First-principles data

## orthorhombic CaMg (Cmmm)
LDA results
remark: doubtful: the cell and its end members may not have kept one structure
alloy formation energy referenced to the P63/mmc phases of magnesium and calcium: -105.7 meV per atom